{"formula": "amorphous InGaZnO4", "case": "O atom (bonded to 4 Zn; 2.78 Å from the defect) at an O vacancy holding one H (charge -1; as H on metal; the missing O was bonded to 1 In, 1 Ga and 1 Zn; nearest metals Ga at 1.4 Å, In at 1.7 Å, Zn at 2.2 Å, Zn at 3.3 Å and In at 3.5 Å)", "xc": "DFT-r2SCAN", "remark": "not checked against measurements; a learned potential made the glass; metals trap two of the electrons, and in HSE06 such forms are almost never as stable as charge +1; without the cell's charged background, about 0.2 eV higher per unit of positive charge; with the core hole its sign may differ", "initial-state oxygen 1s core-electron binding energy minus its mean value in the film without defects [eV]": 0.19, "initial-state O 1s core-level binding energy shift relative to the same atom in the defect-free structure [eV]": 0.00}